First-principles data

DFT (PBEsol) gives Al5 P1 Sb4 [Imm2] a calculated density of 3.973 g/cm3, a nearest-neighbor distance averaged over all atoms of 2.552 angstrom, a lattice parameter along the a axis of 4.262 angstrom, a unit-cell edge length b of 21.33 angstrom, a c of 6.003 angstrom and a mean bond length at the Sb site for 4-fold coordination of 2.658 angstrom. DFT (LDA) gives the (001) surface of MgO [Fm-3m] (12.6 Å film) an IP of 5.36 eV. Measurements on MgO (Fm-3m) find an ionisation energy of 6.7 eV (MIES). DFT (PBE) gives a neutral S vacancy (next to 4 Cd) in Cd2HgS3 [P3m1] (under -1% of biaxial strain in the (0001) plane ({111} on the underlying cubic axes), 24-atom cell, from the pure elements) a formation energy of 2.67 eV. DFT (LDA) gives a nanosheet of Pt1 Te1 [R-3m] (2L) a density of states within about 0.2 eV of the Fermi energy of 0.472 states/eV per atom. DFT (PBEsol) gives Ga1 In4 Sb5 [Imm2] a lowest q = 0 optical phonon frequency ν$_{opt}$ (minus sign if imaginary) of 34.56 cm-1. WC gives Al2 As5 B3 In1 Sb1 [Cm] (remark: doubtful: it includes the strain energy of another functional's geometry) a ΔH$_f$ of 0.07 eV per atom. DFT (r2SCAN) gives the (10-10) face of Li1 Sb1 Te2 [P-3m1] (d$_{slab}$ = 7.4 Å) an IP of 5.18 eV. DFT (PBEsol) predicts that a neutral Te vacancy in AgAlTe2 [R-3m] (28-atom cell) has a density of states within about 0.4 eV of the Fermi energy of 0.235 states/eV per atom. RPBE gives N on the C site (N$_\text{C}$) (site 2 of 2) in C3 Nb4 [R-3m] (site fraction 1/12) (remark: doubtful: it includes the strain energy of another functional's geometry) a substitutional energy of -1.05 eV. DFT (PBE) predicts that TiHfZrNbO8 [Pmmm] (remark: doubtful) has a density of states within about 0.4 eV of the Fermi energy of 0.310 states/eV per atom. DFT (PBEsol) gives the (100) face of Ca1 Co2 P2 [I4/mmm] (d$_{slab}$ = 5.7 Å) a calculated band gap of 0.00 eV. PBE+D3(BJ) gives the neutral H interstitial (H$_\text{i}$) in Bi1 Sb3 Se1 Te5 [Cm] (30-atom host supercell) a largest atomic shift in the host crystal of 0.282 angstrom. DFT (PBEsol) predicts that a neutral N monovacancy (V$_\text{N}$) (next to 1 Ge and 3 Si) in Ge1 N8 Si4 Sn1 [R3m] (vs. pure elements, 28 atoms/cell) (remark: doubtful: it includes the strain energy of another functional's geometry) has a formation energy of 3.94 eV. DFT (PBEsol) gives the (001) face of diamond cubic silicon (slab thickness 9.5 Å, H-passivated) an IP of 5.06 eV. DFT (PBEsol) predicts that the (100) face of hafnium titanate [C2/m] (d$_{slab}$ = 10.1 Å) has a nearest-neighbor distance averaged over all atoms of 1.938 angstrom, a film thickness t from the outermost nuclear positions of 8.451 angstrom and a shortest interatomic contact of 1.877 angstrom. MACE-MPA-0 (machine-learned potential) predicts that a neutral Ge-on-Si antisite (Ge$_\text{Si}$) in Ge1 O4 Si1 [Cmmm] (24-atom supercell at -1.5% (001) epitaxial strain ({001} in tetragonal indexing), pure-element chemical potentials) has a formation energy of 3.24 eV.